Computed values

With HSE06 hybrid DFT, we obtain for Fe on Ga's site in InGaZnO4 (space group P2/m) (Ga and Zn ordered in rows, charge 0, spin 5/2, about Cs symmetry, nucleus: O with 1 Ga at 1.88 Å, 1 Fe at 1.92 Å and 1 Zn at 1.99 Å, 1.92 Å from the atom with the most spin, mean of 2 alike) a smallest-magnitude principal value of the ¹⁷O hyperfine tensor of -9.88 MHz, an intermediate-magnitude principal value of the ¹⁷O hyperfine tensor of -10.7 MHz, a ¹⁷O principal hyperfine coupling constant (largest in magnitude) of -16.7 MHz and a core correction A_1c to the ¹⁷O Fermi-contact hyperfine coupling of 3.74 MHz. Calculations on an N atom (bonded to 2 C and Si, and to Ru of the surface; one of 2 alike) of intact adsorbed SiMe2(NMe2)2 on uncovered (0001) face of ruthenium (coverage 0.99 per nm²) with RPBE ΔSCF on r2SCAN+rVV10 geometries (remark: its lab check passed, but had no case like this) yield a BE(N 1s) relative to the Fermi edge with single-line experimental calibration of 399.71 eV. Calculations on the reaction [C6H6N]* + Ru(C6H6)(chd) → [C6H6N]Ru(C6H6)* + chd (Ru(C6H6)(chd) = (benzene)(1,3-cyclohexadiene)ruthenium) at a full inhibitor layer of aniline (bound by aniline → C6H6N* + ½ H2; 4.5 per nm²), less one molecule per cell, on TiN(100) (clean surface) (1.78 nm² cell, gas at 10 Pa) with transition-state theory on rev-vdW-DF2//r2SCAN+rVV10 (remark: not checked against measurements; a spectator ligand has slipped on or left its metal; an unconfirmed saddle; its electronic state is in doubt; the separated products may be too high; with estimated vibrations) yield a log10(r_net / s⁻¹) per site at 150 °C, competing reactions neglected of -25.0, a log10(r_net / s⁻¹) per site at 250 °C, competing reactions neglected of -20.4 and a log10(r_net / s⁻¹) per site at 350 °C, competing reactions neglected of -17.3. With harmonic transition-state theory on rev-vdW-DF2, we obtain for CH3NC_ad → CH2NC_ad + H_ad on RhSi(011) (MnP-type, Si-terminated, axes b < a < c) (remark: this method missed its lab check on barriers) a log10 of the rate constant of the forward reaction in s⁻¹ at 200 °C of 1.0, a log10 of the rate constant of the forward reaction in s⁻¹ at 300 °C of 3.1, a log10 of the rate constant of the forward reaction in s⁻¹ at 400 °C of 4.6 and a log₁₀(k_−1/s⁻¹), reverse step, per site with θ = 1 for each reacting adsorbate, T = 300 °C of 3.7. Calculations on the reaction Co(acac)* → Co* + acac* on Co/Si-terminated CoSi(100) (acac: acetylacetonate) with rev-vdW-DF2 (remark: this method missed its lab check; the saddle has no imaginary mode on a rigid slab; the barrier may be too low, as DFT didn't follow the whole path; a much lower path may exist) yield an activation energy from the adsorbed reactant of 1.53 eV. With ωB97M-V/C-PCM//B3LYP-D4, we obtain for Si-N bond scission by aqueous H2SO4 in Si(NHSiH3)3-NH2 (a model cluster for Si3N4) (3 further explicit waters, etchant at 1 mol/L, its parts already together, associative path) (remark: this method missed its lab check) a G_rel of the reactant complex (RC) at 25 °C, with the infinitely separated reactants set to zero of -42.5 kJ/mol, a ΔG(INT1, adduct) at 25 °C relative to separated reactants of -1.3 kJ/mol, a G(TS2, 2 H transfers) − G(separated reactants) at 25 °C of 7.5 kJ/mol, a relative Gibbs energy of the adduct INT2 (25 °C, separated reactants as zero) of -47.3 kJ/mol, a ΔG(separated reactants → Si-N cleavage TS3) at 25 °C of -30.5 kJ/mol and a ΔG_PC relative to isolated reactants (T = 25 °C) of -103.6 kJ/mol. With rev-vdW-DF2, we obtain for HfF4 on θ-TaN(0001), clean Ta-terminated slab (coverage 1.12 per nm², intact) (remark: the same calculation in r2SCAN+rVV10 missed its lab check; the surface is metastable, as it has a lower form; at best metastable, as a reacted form is lower in r2SCAN+rVV10) an adsorption energy, defined as E(adsorbate/surface) − E(surface) − E(free adsorbate) of -1.76 eV. With rev-vdW-DF2, we obtain for the reaction CH3C(O)CHC(CH2)O* → CH2C(O)CHC(CH2)O* + H* on Rh(211) (remark: this method missed its lab check) an activation energy from the adsorbed reactant of 0.53 eV. Calculations on the Ru(Hf) defect in baddeleyite-type hafnium(IV) oxide (net spin 2 μB at charge 0 and 1 μB at charge -1) with HISS (remark: the host also self-traps holes; such values missed their lab check) yield a vertical emission energy for radiative hole capture at charge state -1 of 2.21 eV and a vertical absorption energy for exciting a valence band electron to the defect at charge 0 of 4.06 eV. Calculations on the Sc-Zn compound ScZn2 (space group P63/mmc, hexagonal) (r2SCAN structure) with r2SCAN + Boltzmann transport with a constant mean free path (remark: not checked against measurements) yield a transverse orbital magnetoresistance Δρ/ρ at Bλ = 100 T nm (averaged over three axes) of 4.5 %, a transverse orbital magnetoresistance Δρ/ρ at Bλ = 1000 T nm (averaged over three axes) of 75 %, a relative resistivity change from orbital motion in a longitudinal magnetic field, averaged over three axes at Bℓ = 100 T nm of 2.4 % and a relative resistivity change from orbital motion in a longitudinal magnetic field, averaged over three axes at Bℓ = 1000 T nm of 32 %. Calculations on the gas-phase dissociative electron attachment e⁻ + NHMe → CH2=NH + H⁻ (parent molecule: methylaminyl radical) with CCSD(T)//ωB97X-D3(BJ) (remark: not checked against measurements) yield a thermodynamic threshold energy at 0 K of 0.55 eV. With r2SCAN-D4//ωB97X-D3(BJ), we obtain for gaseous RuO2(OH)2 (name: dihydroxodioxoruthenium) (remark: not checked against measurements) an adiabatic ionisation potential (AIP) of 9.66 eV, an E(neutral) − E(anion) with both at the neutral equilibrium geometry of 1.67 eV, an adiabatic EA of 2.32 eV and a vertical electron detachment energy of the anion of 2.39 eV. Calculations on the Pd(Ga) defect in zinc-blende gallium monoarsenide (charge -1, no free-carrier scattering) with r2SCAN + T-matrix and Boltzmann transport (remark: this method missed its lab check on dopants that give free carriers; the defect's scattering is probably a little low; rough, as its electronic state depends on the k-points; rough, as an atom is too loosely held to be harmonic; sensitive to a small gap between the defect's levels) yield a lattice heat conductivity for 1 × 10¹⁷ defects per cubic centimetre at 300 K of 42.4 W/m-K, a phonon heat conductivity for 1 × 10¹⁸ defects per cubic centimetre at 300 K of 41.3 W/m-K, a lattice thermal conductivity (LTC) with 1 × 10^19 defects/cm^3 at T = 300 K of 34.8 W/m-K, a lattice thermal conductivity (LTC) with 1 × 10^20 defects/cm^3 at T = 300 K of 19.0 W/m-K and a lattice thermal conductivity κ_L (300 K, 1e21 defects/cm³) of 6.93 W/m-K. Calculations on a Ga atom (bonded to 5 O; 3.50 Å from the defect) at interstitial H (charge +1; as a hydroxyl; nearest metals Ga at 2.5 Å, Ga at 2.7 Å, Ga at 2.8 Å, Ga at 2.8 Å and Ga at 2.8 Å) in amorphous Ga2O3 (a-Ga2O3) with LAK on r2SCAN geometries (remark: such values missed their lab check; a learned potential made the glass) yield a ⁷¹Ga C_Q of 15.9 MHz. With HSE06 hybrid DFT, we obtain for the Y(Si) defect in beta-trisilicon tetranitride (in its lowest form at each charge) (remark: the supercell may bias an open shell's anisotropy; not checked against measurements) a (+1/0) charge transition level above the VBM at -1.5% hydrostatic volume change of 0.623 eV, a (+1/0) charge transition level above the VBM at +1.5% hydrostatic volume change of 0.182 eV, a thermodynamic transition level ε(+1/0) relative to the valence band maximum under +2% biaxial strain in the (001) plane of 0.269 eV, an ε(+1/0) − E_VBM for the lowest-energy orientation under [100] uniaxial stress at -1% strain of 0.521 eV and an ε(+1/0) − E_VBM for the lowest-energy orientation under [100] uniaxial stress at +1% strain of 0.439 eV. With r2SCAN+rVV10, we obtain for the SiH2I2/wurtzite ZnO(10-10) adsorption system, fluorinated surface with 11.9 fluorine atoms/nm² (coverage 0.75 per nm², intact) (remark: the surface is metastable, as it has a lower form; at best metastable, as a reacted form is lower in r2SCAN+rVV10) a min. nonbonded d(I···Zn), I in adsorbate, Zn in surface of 3.64 angstrom, a largest change in d(I–Si) from the free to the adsorbed molecule of 0.015 angstrom and a largest change in d(Si–H) from the free to the adsorbed molecule of -0.003 angstrom. With r2SCAN meta-GGA, we obtain for w-Al0.67Sc0.33N with Zn at 12.5% of the metal sites and charge-balancing vacancies at 4.17% of the N sites (stress-free, one quasi-random Al26Sc16Zn6N46 cell, single domain) (remark: not checked against measurements) an elastic tensor component C11 of 263 GPa, an elastic tensor component C12 of 134 GPa, an elastic tensor component C13 of 117 GPa, an elastic tensor component C33 of 182 GPa and an elastic tensor component C44 of 91 GPa. Calculations on bis(tert-butylimido)bis(dimethylamido)molybdenum adsorbed on a full inhibitor layer of butanethiol (bound by BuSH → C4H9S* + ½ H2; 5.9 per nm²), less one molecule per cell, on clean (110) facet of Mo (1.54 nm² cell) with r2SCAN+rVV10 (remark: its electronic state is in doubt) yield a nearest molecule-to-inhibitor H-H distance of 2.20 angstrom, a height of the precursor Mo atom above the topmost heavy atom of the undisturbed layer of 3.9 angstrom and a Bader charge of the adsorbate of 0.02 e. Calculations on the RhI(CO)2⁻ + CO⁺ ion-pair channel of gas-phase RhI(CO)3 under electron impact with CCSD(T)//ωB97X-D3(BJ) (remark: not checked against measurements) yield a thermodynamic threshold energy at 0 K of 12.99 eV. Calculations on a metal-ferroelectric-metal stack of (001)-oriented P4mm PbTiO3 and Pt(001) electrodes at zero bias (17 cation planes thick, ending in PbO, fcc Pt strained to fit the film, single domain, with Ba in place of all the outermost cations at its top interface, polarized toward the top interface) with r2SCAN+rVV10 (remark: not checked against measurements; carriers spilled into the film in r2SCAN+rVV10, so barriers and fields reflect a pinned band edge, not the interface) yield a zero-field out-of-plane polarisation of the structure at the centre of the film of 72.0 μC/cm² and an electric displacement field at the center of the film of 69.7 μC/cm². With r2SCAN+rVV10, we obtain for ZnMe2 adsorbed on fluorinated α-Al2O3(0001), with 15.3 bridging F per nm² (coverage 0.73 per nm², intact) a min. nonbonded d(Zn···F), Zn in adsorbate, F in surface of 3.23 angstrom. With DD-PBE0, we obtain for N_O in amorphous Ga-Zn oxide (Ga:Zn = 2:1) (at an O site originally bonded to Ga at 1.85 Å, Ga at 1.90 Å, Ga at 1.90 Å, Fermi level at the conduction band minimum, against ½N2 and ½O2) (remark: a learned potential made the glass; not checked against measurements, and a related check on crystals missed; one site in one model) a formation energy of the defect in the +1 charge state of 6.37 eV and a formation energy of the defect in the -1 charge state of 2.12 eV. Calculations on N_O in amorphous In-Zn oxide (In:Zn = 1:2) (mean over sites) with HSE06 (relaxed in HSE06) (remark: a learned potential made the glass; not checked against measurements, and a related check on crystals missed; the RPA puts such levels lower in energy) yield a (−1/+1) CTL below the CBM of 0.51 eV. With DD-r2SCAN + one-dimensional multiphonon theory with HSE06 coupling, we obtain for interstitial H in monoclinic ZrO2 (space group P21/c) (net spin 0 μB at charge +1 and 1 μB at charge 0) (remark: one charge is never the lowest (negative U); from an extrapolated curve; near or past the s-wave limit, so it only shows fast capture; such values missed their lab check badly, and real capture can be far faster) a direct multiphonon electron capture cross-section at 300 K, charge state +1 of 9.8e-13 cm². Calculations on the etch step (*CH2)(*O)2SiF + HF(g) → (*O)2SiF2 + *CH3 (HF breaking the Si-C back bond; CH2 in place of one of the site's O neighbours) on hydroxylated α-cristobalite SiO2(101) with 4.9 single silanols per nm² (1.63 nm² cell) with ωB97M-V//r2SCAN+rVV10 (remark: r2SCAN+rVV10 missed its lab check on barriers) yield an activation energy from the adsorbed state of 2.46 eV, a ΔE_TS (relative to the separated reactants) of 1.82 eV and a reverse activation barrier, E_a,rev of 2.36 eV. Calculations on the anatase phase of TiO2 ((001) film at -2% biaxial strain, space group I41/amd) with r2SCAN+rVV10 (remark: not checked against measurements) yield an O-projected weight of the valence band edge of 0.98 and a fraction of Ti character at the bottom of the conduction band of 0.98. Calculations on the B(Mg) defect in rock-salt magnesium monoxide (charge +1, B relaxed off the site) with r2SCAN meta-GGA yield an on-site force constant of B along the softest direction of 16.6 eV/Å², a B self-force constant in the principal direction of intermediate stiffness of 41.2 eV/Å² and a B self-force constant along the stiffest principal axis of 41.2 eV/Å². Calculations on O-vacancy defect near the interface of an amorphous Al2O3 film on amorphous InGaZn4O7 (6.7 Å into the amorphous InGaZn4O7 from interface 2, at a site bonded to 1 Ga + 1 In + 1 Zn) with TASK (remark: one site in one model; shallow levels aren't counted; a lower structure may be missing) yield an equilibrium trap charge state with E_F at E_v of a-InGaZn4O7 of 2 e and a thermodynamically stable charge state for E_F at the a-InGaZn4O7 CBM of 0.00 e. With a collision-limit estimate on ωB97M-V//PBE0-D3(BJ) with Lindemann falloff, we obtain for the gas-phase reaction Ir(EtCp)(chd) → Ir(chd) + EtCp (chd: 1,3-cyclohexadiene) (remark: not checked against measurements) a lg(k_upper / s⁻¹) at 300 °C, 100 Pa of N2 of -27.1. With RPBE//r2SCAN+rVV10, we obtain for the reaction C4H7O* → C3H7* + CO* at a full inhibitor layer of butanoic acid (bound by nPrCOOH → C4H7O* + O* + ½ H2; 4.0 per nm²) on clean (110) facet of W (1.48 nm² cell) (remark: r2SCAN+rVV10 missed its lab check on layers' densities and losses; the products may lie far above their lowest places) a ΔE_r (products adsorbed on the surface) of 1.86 eV. Calculations on polar orthorhombic (Pca21) HfO2 with Mg on 3.12% of the cation sites and compensating vacancies on 1.56% of the O sites ((001) film at -2% biaxial strain, one quasi-random Hf31MgO63 cell, uniform polarization reversal with oxygen crossing the cation planes, through Pbcm) with r2SCAN+rVV10 yield an anion switching displacement relative to the cations (mean) of 0.684 angstrom and an anion effective charge Z_eff averaged over its displacement of -1.96 e. Calculations on polar orthorhombic (Pca21) HfO2 with Eu on 6.25% of the cation sites and compensating vacancies on 1.56% of the O sites (stress-free, one quasi-random Hf30Eu2O63 cell, single domain, axis 1 the long one and 3 along the polarization as counted from fluorite) with DFT-LDA (remark: not checked against measurements) yield a piezoelectric charge constant d33 of -2.9 pm/V, a piezoelectric charge constant d31 of -0.9 pm/V, a piezoelectric charge constant d32 of -2.1 pm/V, a piezoelectric charge constant d15 of -1.4 pm/V, a piezoelectric charge constant d24 of 7.6 pm/V and a d33,f piezo coefficient of a clamped thin film (c-axis direction) of -3.96 pm/V.